Calculations on Hf2ZrTi3Sn3 [Amm2] with BLYP (remark: doubtful: it includes the strain energy of another functional's geometry) yield an enthalpy of mixing ΔH_mix from the P-62m end members ZrTiSn and HfTiSn of 0.126 meV atom⁻¹.